DFT results

an extra Ni atom in amorphous LaAlO3, mean over cells' lowest sites
functional: PBEsol on r2SCAN geometries
remark: not checked against measurements; a learned potential made the glass
(+1/0) thermodynamic transition level above the valence band edge: 1.79 eV

diamond cubic Si, substitutional gold atom complexed with a lithium interstitial, lowest-energy configuration for each charge state
functional: HSE06
remark: the spin is unsure
(0/-1) thermodynamic transition level above the valence band edge: 0.74 eV
dε(0/-1)/dP, referenced to the VBM: -2 meV/GPa
pressure coefficient of the (0/-1) transition level relative to the conduction band, as depth below the CBM: -16 meV/GPa